Computed values

Compound, Symmetry, Case, Functional, Remark, Electron effective mass m* [mₑ]
Hf2ZrTiO8, Pmm2, at 3 GPa, DFT-LDA, -, 2.02
double perovskite LuNaCs2Cl6, -, -, GGA-PBEsol, -, 1.15
PbZnTe2, P3m1, -, DFT-LDA, doubtful: the gap is so narrow that the bands may be inverted, 0.28
ZrHf3S5Se3, Cm, -0.5% (100) biaxial strain, r2SCAN+D3(BJ), -, 0.56
GeSi5N8, Pm, +6.75% shear strain between [010] and [001], DFT-LDA, -, 0.51
vacancy-ordered double perovskite cesium hexachloropalladate, -, -, r²SCAN, -, 1.14
PtRbCsI6, F-43m, -0.8% (111) biaxial strain, r²SCAN, -, 0.37
TiHfCaBaO6, F-43m, -, GGA-PBE, -, 0.65
2H-tungsten(IV) selenide, P6_3/mmc, uniaxially strained by -1% along [1-100], optB88-vdW, doubtful, 0.46
ZrHfGe2O8, Amm2, keeping the HfZrTi2O8 lattice, GGA-PBEsol, -, 0.23
Al2Ga3InN6, Cm, +1.5% (001) biaxial strain, GGA-PBE, -, 0.17
TiSiC2, P3m1, under 9 GPa pressure, GGA-PBEsol, -, 0.88
caesium azide (CsN3), P4/mmm, -, DFT-LDA, -, 0.71
Al2TaNbO8, Cm, -1% biaxial strain in the (001) plane, GGA-PBE, doubtful, 2.86
HfZrSn2S8, P3m1, -0.8% biaxial strain in the (0001) plane, PBE+D3(BJ), -, 0.60
Zn6K2O7, P4_2/mnm, -, GGA-PBEsol, -, 0.22
titanium orthosilicate (TiSiO4), Cmmm, -, mBJ, -, 1.10
Zn2MgO3, Cm, +1% (001) biaxial strain, GGA-PBE, -, 0.22
SnGeSeTe, Pmn2_1, +3% (010) biaxial strain, rev-vdW-DF2, -, 0.29
indium zinc sulfide (ZnIn2S4), I-4, -, GGA-PBEsol, -, 0.18
HfZr2TiO8, I-42m, +1% uniaxial strain along [110], r²SCAN, doubtful, 2.91
Zn3Cd5S7Se, R3m, -, PBE+D3, -, 0.13
Al2BiScO6, R3, +2% (0001) biaxial strain, GGA-PBE, -, 0.64
InBAlN3, P21, -, GGA-PBE, -, 0.37